Calculated properties

| crystal | space group | case | method | remark | result | observed |
|---|---|---|---|---|---|---|
| ZrO2 | Pca21 | W on Zr's site | G0W0 from r²SCAN + r²SCAN relaxation energies | spin-orbit coupling matters here, and is left out; less sure for a partly filled d or f shell; the host's gap may be too narrow; not converged with the cell's size; not checked against measurements | transition level above valence band (+2/+1) 3.09 eV | - |
| zinc telluride | - | Ru at the Zn position | G0W0 from r²SCAN + r²SCAN+rVV10 relaxation energies | spin-orbit coupling matters here, and is left out; less sure for a partly filled d or f shell; a charge may not be stable; not converged with the cell's size; not checked against measurements | transition level above valence band (+2/+1) 0.38 eV | - |
| an extra Cu atom in amorphous Hf2Si2O5N2 | - | mean over cells' lowest sites | HSE06 on r²SCAN geometries | not checked against measurements; a learned potential made the glass | transition level above valence band (+2/+1) 1.25 eV; transition level above valence band (+1/-1) 3.06 eV | - |
| α-quartz silicon(IV) oxide | No. 154 | Se at the O position, overall spin moment 2 μB when the defect charge is +2, 1 μB when it is +1, metastable arrangement when it is +2 | DD-r²SCAN | - | transition level above valence band (+2/+1) 2.67 eV; transition level below conduction band (+2/+1) 7.92 eV | - |
| Sb on Sn's site in free-standing monolayer SnS (puckered) | - | - | dielectric-dependent range-separated hybrid r²SCAN | the defect holds the carrier little better than the perfect sheet does; an unsure charge correction; such values missed their lab check | transition level above valence band (-1/-2) 3.00 eV; transition level below conduction band (-1/-2) 0.08 eV; transition level relative to the vacuum level (-1/-2) -2.67 eV | - |
| 2H-WSe2 | P63/mmc | interstitial F | r²SCAN+rVV10 with HSE06 band edges + a hydrogenic model with r²SCAN's band mass | a lower state may be missing | transition level above valence band (0/-1) 0.09 eV; transition level below conduction band (0/-1) 1.41 eV | - |
| Ge substituting for Sn in free-standing monolayer SnO | - | - | dielectric-dependent range-separated hybrid r²SCAN | the defect holds the carrier little better than the perfect sheet does; such values missed their lab check | transition level above valence band (0/-1) 4.59 eV; transition level below conduction band (0/-1) 1.03 eV; transition level relative to the vacuum level (0/-1) -2.47 eV | - |
| elemental silicon | - | Mo in an interstitial position | HSE06 | a lower state may be missing; less sure for a partly filled d or f shell; this method missed its lab check | transition level above valence band (+1/0) 0.31 eV; transition level below conduction band (+1/0) 0.83 eV | Si (Fd-3m): defect level above the valence band = 0.28 eV (for Mo, donor, interstitial, activation energy) |
| zincblende aluminum monophosphide | - | B in an interstitial position | G0W0 from r²SCAN + r²SCAN relaxation energies | a lower state may be missing; an unsure finite-size correction; not converged with the cell's size; not checked against measurements | transition level above valence band (+3/+2) 0.67 eV | - |
| gallium monoarsenide | - | Si at the Ga position complexed with an As monovacancy, total magnetic moment 0 μB for q = 0 and 1 μB for q = -1 | r²SCAN | the same atoms are lower as another defect; this method missed its lab check | transition level above valence band (0/-1) 0.87 eV; transition level below conduction band (0/-1) 0.09 eV | - |
| Pb2ZrTiO6 | R3m | Ru on Ti's site | HSE06 | less sure for a partly filled d or f shell; a charge may not be stable; the carriers may be the host's own; the host's gap is unsure | transition level above valence band (-2/-4) 3.86 eV; transition level below conduction band (-2/-4) 0.07 eV | - |
| α-gallium sesquioxide | No. 167 | C in an interstitial position | r²SCAN with HSE06 band edges | a lower state may be missing; a charge may not be stable; an unsure finite-size correction; the host's gap may be too narrow | transition level above valence band (+4/+2) 3.12 eV; transition level below conduction band (+4/+2) 1.52 eV | - |
| Sn substituting for Ga in free-standing monolayer GaTe | - | - | HSE06 | such values missed their lab check | transition level above valence band (+1/0) 1.41 eV; transition level below conduction band (+1/0) 0.77 eV; transition level relative to the vacuum level (+1/0) -4.32 eV; transition level above valence band (0/-1) 1.81 eV; transition level below conduction band (0/-1) 0.36 eV; transition level relative to the vacuum level (0/-1) -3.92 eV | - |
| ferroelectric lithium metaniobate | - | N at the O position | DD-RSH-CAM | this method missed its lab check | transition level above valence band (+4/-1) 3.16 eV; transition level below conduction band (+4/-1) 3.13 eV | - |
| Cl on S's site beside Cl on S's site in the same plane in free-standing monolayer 2H-WS2 | - | - | HSE06 | a charge is only barely stable; such values missed their lab check | transition level above valence band (0/-1) 2.28 eV; transition level below conduction band (0/-1) 0.08 eV; transition level relative to the vacuum level (0/-1) -3.83 eV | - |
| α-diarsenic tritelluride | No. 12 | I at the Te position, 4i Wyckoff site, 3 As neighbours, mean distance 2.82 Å | DD-RSH-CAM | a lower state may be missing; spin-orbit coupling matters here, and is left out; this method missed its lab check | transition level above valence band (+1/-1) 0.30 eV; transition level below conduction band (+1/-1) 0.30 eV | - |
| gallium mononitride | - | Si in an interstitial position | DD-RSH-CAM | a lower state may be missing; this method missed its lab check | transition level above valence band (+4/+2) 2.06 eV; transition level below conduction band (+4/+2) 1.57 eV; transition level above valence band (+2/0) 3.33 eV; transition level below conduction band (+2/0) 0.30 eV | - |
| cubic red copper oxide | No. 224 | Sb at the Cu position | r²SCAN with HSE06 band edges | spin-orbit coupling matters here, and is left out | transition level above valence band (+2/+1) 0.55 eV; transition level below conduction band (+2/+1) 1.48 eV; transition level above valence band (+1/0) 1.05 eV; transition level below conduction band (+1/0) 0.99 eV | - |
| Ta on W's site in free-standing monolayer WSSe (Janus 2H) | - | - | HSE06 | depends on the cell's size; such values missed their lab check | transition level above valence band (+1/0) -0.21 eV; transition level below conduction band (+1/0) 2.45 eV; transition level relative to the vacuum level (+1/0) -6.03 eV | - |
| monoclinic hafnium(IV) oxide | - | Nb at the Hf position | DD-RSH-CAM | less sure for a partly filled d or f shell; a charge may not be stable; this method missed its lab check | transition level above valence band (-1/-2) 6.74 eV; transition level below conduction band (-1/-2) 0.04 eV | - |
| c-boron nitride | - | H at the N position | DD-RSH-CAM | - | transition level above valence band (+2/+1) 3.66 eV; transition level below conduction band (+2/+1) 2.89 eV; transition level above valence band (+1/0) 3.95 eV; transition level below conduction band (+1/0) 2.60 eV; transition level above valence band (0/-2) 4.44 eV; transition level below conduction band (0/-2) 2.10 eV | - |
| hexagonal molybdenum(IV) telluride | - | N at the Te position | r²SCAN+rVV10 with HSE06 band edges | this method missed its lab check | transition level above valence band (0/-1) 0.35 eV; transition level below conduction band (0/-1) 0.84 eV | - |
| aluminium nitride | - | Si at the Al position complexed with an Al monovacancy, lowest-energy configuration for each charge state | DD-r²SCAN | not checked against measurements | transition level above valence band (0/-1) 2.57 eV; pressure coefficient of the transition level's height above the valence band (0/-1) 3 meV/GPa; pressure coefficient of the transition level's depth below the conduction band (0/-1) 41 meV/GPa | - |
| an adatom of S on free-standing monolayer 1T-ZrS2 | - | - | rev-vdW-DF2 | one charge is never the lowest in HSE06 (negative U); such values missed their lab check | transition level above valence band (0/-1) 1.70 eV; transition level below conduction band (0/-1) -0.57 eV; transition level relative to the vacuum level (0/-1) -4.89 eV; transition level above valence band (-1/-2) 0.88 eV; transition level below conduction band (-1/-2) 0.25 eV; transition level relative to the vacuum level (-1/-2) -5.71 eV | - |
| zincblende GeSi | - | I at the Ge position | r²SCAN with HSE06 band edges | a charge may not be stable | transition level above valence band (+1/0) 0.90 eV; transition level below conduction band (+1/0) 0.19 eV; transition level above valence band (0/-1) 1.05 eV; transition level below conduction band (0/-1) 0.04 eV | - |
| zinc monoselenide | - | H in an interstitial position complexed with H in an interstitial position, lowest-energy configuration for each charge state | r²SCAN | the pair may not be bound; one charge would lose its carrier to a band; not checked against measurements | transition level above valence band (+2/0) -0.19 eV; pressure coefficient of the transition level's height above the valence band (+2/0) -80 meV/GPa; pressure coefficient of the transition level's depth below the conduction band (+2/0) 146 meV/GPa | - |
| Ge_S in free-standing monolayer 2H-MoS2 | - | - | r²SCAN+rVV10 | such values missed their lab check | transition level above valence band (-1/-2) 2.09 eV; transition level below conduction band (-1/-2) -0.32 eV; transition level relative to the vacuum level (-1/-2) -4.07 eV | - |
| indium monophosphide | - | Ru at the In position | DD-RSH-CAM | less sure for a partly filled d or f shell | transition level above valence band (+1/0) 0.84 eV; transition level below conduction band (+1/0) 0.61 eV | - |
| tetragonal barium metatitanate | No. 99 | Ru in an interstitial position | DD-RSH-CAM | the perfect host is probably unstable at 0 K; a lower state may be missing; less sure for a partly filled d or f shell; this method missed its lab check | transition level above valence band (+4/+3) 1.24 eV; transition level below conduction band (+4/+3) 3.12 eV; transition level above valence band (+3/+2) 2.38 eV; transition level below conduction band (+3/+2) 1.98 eV; transition level above valence band (+2/+1) 2.80 eV; transition level below conduction band (+2/+1) 1.56 eV | - |
| beta-Si3N4 | P63/m | interstitial H next to interstitial O, net spin 1 μB at charge -2 and 0 μB at charge -3, in a metastable form at charge -2 | r²SCAN | one charge is never the lowest (negative U); the pair isn't bound at some charges; this method missed its lab check | transition level above valence band (-2/-3) 2.10 eV; transition level below conduction band (-2/-3) 2.89 eV | - |
| 3C-SiC | F-43m | Bi on C's site | G0W0 from r²SCAN + r²SCAN relaxation energies | spin-orbit coupling matters here, and is left out; not converged with the cell's size; not checked against measurements | transition level above valence band (+2/+1) 0.11 eV | - |
| 2H-molybdenum(IV) selenide | No. 194 | F at the Se position | DD-RSH-CAM | this method missed its lab check | transition level above valence band (+1/0) 0.55 eV; transition level below conduction band (+1/0) 0.83 eV | - |